Computed values

Sn12EuNa10 [I-43m] was studied in r²SCAN shifted to the HSE06 gap, where its direct absorption coefficient at 589 nm equals 25 per μm and its ideal solar cell efficiency for a 0.5 μm thick absorber with direct absorption only equals 29.4 %.